Calculated properties

KPuSn2F8 (P-1); r²SCAN+U; μ_0M: 0.27 T